DFT results

Within r²SCAN+rVV10, the reaction MoOCl4 → MoOCl3* + Cl* on native copper oxide modeled as Cu₂O(100) with 5.6 bridging OH nm⁻² (slab cell with a surface area of 1.43 nm²) is found to have a d_Mo-O (new bond, product state) of 2.09 angstrom and a d_Cl-Cu (new bond, product state) of 2.51 angstrom.